Crystal	Symmetry	Functional	Remark	Result
La2AlGaO6	C2/m	PBEsol	-	mean interatomic distance between gallium and its 6 nearest neighbouring atoms 1.972 Å; mean interatomic distance between aluminum and its 6 nearest neighbouring atoms 1.902 Å
MnFeGa2F10	C2/m	PBE	-	mean interatomic distance between gallium and its 6 nearest neighbouring atoms 1.909 Å
AlGaH6	Imma	PBE	doubtful	mean interatomic distance between gallium and its 6 nearest neighbouring atoms 1.746 Å
ScGa2AlN4	P2/m	PBEsol	-	mean interatomic distance between gallium and its 6 nearest neighbouring atoms 2.125 Å
Sc4InGa3N8	P2/m	PBEsol	-	mean interatomic distance between gallium and its 6 nearest neighbouring atoms 2.192 Å
YSc4Ga2N7	Cm	PBEsol	-	mean interatomic distance between gallium and its 6 nearest neighbouring atoms 2.231 Å
Al2Sc4InGaN8	Cmmm	PBEsol	-	mean interatomic distance between gallium and its 6 nearest neighbouring atoms 2.193 Å